First-principles data

Q: What does GGA-PBEsol give for zinc indium oxide (ZnIn2O4) (space group #62) (+2.4% uniaxial deformation along [100])?
A: The longest O bond length in the first coordination shell is 2.248 angstrom and the average transverse strain is -1.036 %.